Simulation summary

NaCl-type ytterbium monotelluride was studied in optB88-vdW, where its elastic constant C33 equals 109 GPa, its elastic constant C44 equals 19.7 GPa and its elastic constant C66 equals 19.7 GPa.